[r2SCAN+rVV10] bare (111) face of platinum, trichloro(cyclopentadienyl)hafnium adsorbed, 1.07 nm² of surface per supercell (remark: its electronic state is in doubt): closest approach of the molecule's Hf to any surface Pt atom = 2.56 angstrom, closest approach of the molecule's Cl to any surface Pt atom = 2.37 angstrom, maximum adsorption-induced Hf–Cl bond stretching in the molecule = 11 %, Bader net charge of the adsorbate = 0.25 e